[r²SCAN] NaZn2Al4 in Cmmm: width of the hyperbolic range of photon energy = 0.00 eV, chroma C* = 3, lightness L* = 89, redness a* = 0.00, yellowness b* = -3, least plasma energy over polarisations = 4.75 eV